When Al₅As₃Se₃ in Pmm2 (at 2 GPa) is calculated with HSE06 (remark: doubtful), the electron effective mass m* is 0.32 m_e.
We ran r2SCAN on PbBa₂Te₃ in P3̄m1 (-1% biaxial strain in the (0001) plane) and found that its cell volume per atom is 40.5 A^3/atom.
We ran PBEsol on TaInO₄ in Cmcm and found that its calculated bandgap is 3.00 eV.
When SnGe₉ in I4̄m2 is calculated with MACE-MPA-0 (machine-learned potential), the single-crystal elastic constant C44 is 42.14 GPa, the Poisson's ratio from the Hill-averaged bulk and shear moduli is 0.282, the empirical Vickers hardness estimate is 5.151 GPa, the polycrystalline longitudinal elastic wave velocity vl is 4.629 km/s, the aggregate shear-wave velocity VS is 2.549 km/s and the θD from the mean sound velocity is 291.5 K.